Computed values

formula; space group; theory; result
CaAuIn₆ intermetallic; P4/mmm; DFT (r2SCAN); "mean Bader charge (Ca) 1.43 e; mean Bader charge (Au) -1.10 e; mean Bader charge (In) -0.05 e"
manganese chromium sulfide (MnCrS₄); P2/m; r²SCAN+rVV10; "mean Bader charge (Mn) 1.31 e; mean Bader charge (Cr) 1.39 e; mean Bader charge (S) -0.67 e"